Simulation summary

ZrSnTe3 in Fddd, temperature: 600, bands: hse06, carriers: holes, doping: 19 by AMSET without the carriers' screening of phonons (r²SCAN's bands fitted to HSE06's, with spin-orbit coupling) -> peak power factor with holes at 600 K by AMSET along the best axis 20.7 μW/(cm K²), ratio of the best axis's peak power factor with holes at 600 K by AMSET to the worst axis's at that doping 2.7, peak figure of merit with holes at 600 K for an assumed lattice 0.67